First-principles data

With DFT-r2SCAN, we obtain for cobalt on the nickel site (11-fold site) in orthorhombic VNi (Pnma) (1 in 16) an energy of substitution of 0.1 eV.
Calculations on manganese on the boron site in zincblende BP (1 in 27) with TPSS (remark: doubtful: it includes the strain energy of another functional's geometry) yield an energy of substitution of 3.0 eV.
Calculations on Hf substituting for Zr in ZrO2 (Pca21) (1 in 8) with MACE-MPA-0 (machine-learned potential) yield an energy of substitution of -0.6 eV.
With DFT-HSE06, we obtain for Ag substituting for Hg (site 1 of 2) in CuHg2BS4 (I-4) (1 in 8) (remark: doubtful: it includes the strain energy of another functional's geometry) an energy of substitution of 0.8 eV.
With DFT-HSE06, we obtain for palladium on the nickel site in tetragonal FeNiAu$_2$ (P4mm) (1 in 8) (remark: doubtful: it includes the strain energy of another functional's geometry) an energy of substitution of -0.5 eV.
With DFT-HSE06, we obtain for Hf substituting for Ta (site 1 of 2) in Ta3Mo13 (Amm2) (1 in 6) an energy of substitution of 0.6 eV.
Calculations on indium on the lead site in rhombohedral Sr$_4$HgPb$_2$ (R$\bar{3}$m) (1 in 8) with DFT-PBEsol (remark: doubtful) yield an energy of substitution of 0.9 eV.
Calculations on silicon on the aluminum site (site 1 of 3) in tetragonal InAl$_5$ (P4/mmm) (1 in 20) with MS-PBEl (remark: doubtful) yield an energy of substitution of 0.4 eV.
Calculations on copper on the platinum site (10-fold site) in orthorhombic ZrPt$_7$Ge$_2$ (Fmmm) (1 in 21) with r²SCAN+rVV10 (remark: doubtful: it includes the strain energy of another functional's geometry) yield an energy of substitution of 0.9 eV.
Calculations on tantalum on the indium site in L12 Pt$_3$In (Pm$\bar{3}$m) (1 in 8) with r²SCAN+SOC yield an energy of substitution of -2.2 eV.
With SOGGA, we obtain for Zr substituting for Yb in YbPdTl (P31m) (1 in 9) an energy of substitution of 0.9 eV.
Calculations on Au substituting for Zn (site 4 of 5) in MgZn5S3Se3 (Cm) (1 in 15) with r²SCAN-L (remark: doubtful: it includes the strain energy of another functional's geometry) yield an energy of substitution of 2.6 eV.
Calculations on zinc on the platinum site (next to 2 In and 10 Pt) in hexagonal Pt$_5$In (P$\bar{6}$2m) (1 in 30) with DFT-PBEsol yield an energy of substitution of -0.9 eV.
With r²SCAN+D3(BJ), we obtain for cadmium on the magnesium site in tetragonal MgGa$_2$Te$_4$ (I$\bar{4}$) (1 in 5) an energy of substitution of 0.9 eV.
Calculations on Ir substituting for Al (site 1 of 4) in kyanite (Al2SiO5) (P-1) (1 in 8) with DFT-HSE06 yield an energy of substitution of 7.2 eV.
Calculations on iodine on the selenium site in trigonal Ba$_2$Zn$_2$O$_2$SeTe (P3m1) (1 in 4) with PET-OMat-S (machine-learned potential) yield an energy of substitution of 1.1 eV.